Computed values

| Crystal | Space group | System | measured | Functional | Remark | Result |
|---|---|---|---|---|---|---|
| TiAlLiSe4 | P2/m, No. 10 | - | - | r2SCAN | - | formation energy per atom -1.19 eV atom⁻¹ |
| Zr7CeO16 | P-4m2, No. 115 | - | - | r2SCAN | - | V/N 14.8 A^3/atom |
| half-Heusler NiTiGe | F-43m, No. 216 | temperature: 300 | - | r2SCAN | - | κL,c(300 K) from DFT (r2SCAN) + phonon BTE 26.09 W/m·K; relative increase in r²SCAN κ_lat at room temperature on removing phonon-isotope scattering 15.7 % |
| CaO2 | C2/c | - | - | HSE06, on the structure from r2SCAN | - | electronic contribution to the relative permittivity at the HSE06 level 3.02 |
| Pt3CaS4 | Pm-3n, No. 223 | - | - | r2SCAN | - | formation energy per atom -0.95 eV atom⁻¹ |
| Ir2BaAs2 | I4/mmm, No. 139 | - | - | r2SCAN | - | formation energy per atom -0.75 eV atom⁻¹ |
| TiNbO5H | Pnma, No. 62 | - | - | HSE06+D3 | - | calculated band-gap energy 4.74 eV |
| rock-salt RaSe | Fm-3m | - | - | r2SCAN | - | magnetic moment 0.00 Bohr magnetons per atom |
| Cs2MgSnCl6 | Fm-3m | - | - | HSE06 | - | calculated band-gap energy 3.91 eV |
| 2H-MoS2 | P63/mmc | - | thermal conductivity = 50 W/(m K) (multilayer, approximate) | Boltzmann equation in r2SCAN+rVV10 | - | coherence fraction κC/(κP + κC) at room temperature from r2SCAN BTE calculations 0.06 %; r2SCAN+rVV10 anisotropy ratio (max/min) of the lattice thermal conductivity at room temperature 23.1; lattice thermal conductivity along the least conductive direction at room temperature (BTE, r2SCAN) 4.34 W/m·K; mean relative phonon linewidth at room temperature (dispersion-corrected r2SCAN) 0.2 %; BTE-calculated mean phonon thermal conductivity κph at room temperature using the r²SCAN functional 68.20 W/m·K |
| germanium(IV) sulfide | I-42d, No. 122 | (1 0 1) facet | - | r2SCAN | - | surface energy per unit area 0.55 J/m² |
| dilithium peroxide | Pbca, No. 61 | - | Li2O2 (hexagonal, P63/mmc): density = 2.31 g/cm³ (298 K) | r2SCAN | - | ρ 2.21 g/cm^3; cohesive energy (E_coh) 3.68 eV atom⁻¹ |
| Pb5In4Ca | Cmmm, No. 65 | (1 5 1) facet | - | r2SCAN | - | E_vac − EF 3.84 eV |
| Ga2Sr8O | C2/m, No. 12 | - | - | r2SCAN+rVV10 | the magnetic order is undecided | maximum atomic magnetic moment μ_max 0.06 Bohr magnetons; saturation magnetic polarisation Js 0.00 T; absolute spin polarisation at the Fermi level 2 % |
| Heusler alloy TiRu2Ge | - | - | - | r2SCAN | - | V/N 13.8 A^3/atom |
| Tb12P3Se10 | R-3m | - | - | r2SCAN | - | ρ 7.44 g/cm^3; energy relative to competing phases 50 meV/atom; DOS at the Fermi level 0.30 per eV per atom |
| ReW3TaHf | R3m, No. 160 | - | - | r2SCAN, intrinsic part, bands filled at 300 K | - | SHC for spin along the spin-current direction (r2SCAN) 197 ħ/e S/cm; σSH (r2SCAN) -1006 ħ/e S/cm |
| ordered ZnTe0.5S0.5 | I-42d, No. 122 | - | - | HSE06 | - | formation energy per atom -0.76 eV atom⁻¹ |
| chalcopyrite BeSiP2 | - | - | - | r2SCAN+rVV10 | - | rigidity modulus 76 GPa; modulus of elasticity in tension 183 GPa |
| FeCoSe2 | P-4m2, No. 115 | temperature: 300 | - | Boltzmann equation in r2SCAN | without scattering by spins | BTE-calculated mean phonon thermal conductivity κph at room temperature using the r²SCAN functional 16.31 W/m·K; lattice thermal conductivity along the least conductive direction at room temperature (BTE, r2SCAN) 15.40 W/m·K; κL,max/κL,min at room temperature (r2SCAN, BTE) 1.09 |
| Zn9Cu14Si3 | R3m, No. 160 | - | - | r2SCAN | - | incompressibility 139 GPa |
| TiNb2 | P-3m1 | (01-14) surface | - | r2SCAN+rVV10 | - | surface energy per unit area 2.33 J/m² |
| Ac4AsS3 | C2/m, No. 12 | - | - | r2SCAN | - | formation energy per atom -2.19 eV atom⁻¹ |
| WMoSe4 | P-6m2 | carriers: holes | - | PBEsol, with HSE06's band energies | - | acoustic scattering fraction of the p-type resistivity ρac/ρ (nearest 5%) 50 %; HSE06 valence-band density-of-states mass 0.77 m0 |
| GeTe2Se2S6O18F6 | P-1, No. 2 | - | - | G₀W₀@r2SCAN | - | calculated Eg,dir − Eg (G0W0, no excitonic effects) 0.00 eV |
| DyRbP2O7 | P2_1/c, No. 14 | - | - | r2SCAN | 4f moments left out | magnetic moment 0.00 Bohr magnetons per atom |
| IrSn2O6 | P4_2/mnm, No. 136 | - | - | HSE06 | - | formation energy per atom -1.35 eV atom⁻¹ |
| In4Rb9As7 | P-1, No. 2 | - | - | r2SCAN+rVV10 | - | ρ 4.23 g/cm^3; energy relative to competing phases 23 meV/atom; cohesive energy (E_coh) 2.54 eV atom⁻¹ |
| Cu2GeO3 | C2/c, No. 15 | temperature: 300 | - | r2SCAN | - | κL,c(300 K) from DFT (r2SCAN) + phonon BTE 6.04 W/m·K |
| boric oxide | Imm2, No. 44 | - | - | r2SCAN | - | magnetic moment 0.00 Bohr magnetons per atom |
| ZnCuTi2 | Fm-3m, No. 225 | - | - | r2SCAN | - | ρ 6.24 g/cm^3; energy relative to competing phases 60 meV/atom; cohesive energy (E_coh) 3.82 eV atom⁻¹; DOS at the Fermi level 0.79 per eV per atom |
| Cu3Na3SeS2 | Cmcm, No. 63 | - | - | r2SCAN+rVV10 | - | energy relative to competing phases 31 meV/atom |